Simulation summary

HSE06 ΔSCF on r2SCAN+rVV10 geometries gives a surface Zn atom (bonded to O and 2 F, and to F of the adsorbate; 1.2 Å below the adsorbate-free surface's top heavy atom) beside intact adsorbed MoF6 on fluorinated wurtzite ZnO(10-10), with 11.9 F per nm² (coverage 0.75 per nm²) (remark: its lab check passed, but had no case like this; the surface is metastable, as it has a lower form; partly dissociated, with a bond stretched by over 18%; its calibration, in a metal, may not carry over; at best metastable, as a reacted form is lower; a bond of the surface opens) a core-level Zn 2p3/2 binding energy (from the vacuum level of the adsorbate-free surface, calibrated to one measured line) of 1028.58 eV.
r2SCAN ΔSCF on r2SCAN+rVV10 geometries gives a Zn atom (bonded to 2 C, and to Ge of the surface) of intact adsorbed ZnEt2 on p(2×2) asymmetric-dimer phase of clean Si0.5Ge0.5(100) (θ = 0.82 nm⁻²) (remark: its lab check passed, but had no case like this; one random arrangement of the alloy; its calibration, in a metal, may not carry over; at best metastable, as a reacted form is lower) a core-level Zn 2p3/2 binding energy (from the vacuum level of the adsorbate-free surface, calibrated to one measured line) of 1026.28 eV.
RPBE ΔSCF on r2SCAN+rVV10 geometries gives a Zn atom (bonded to 3 Pt of the surface) of the adsorbed product of the step ZnEt* → Zn* + Et* (earlier: ZnEt2 dissociates at its bond to Et) on adsorbate-free Pt(111) (θ = 0.94 nm⁻²) (remark: its lab check passed, but had no case like this; the program warned about the relaxation's electronic state; its calibration, in a metal, may not carry over; the product may have lower forms) a core-level Zn 2p3/2 binding energy (from the Fermi level, calibrated to one measured line) of 1020.92 eV.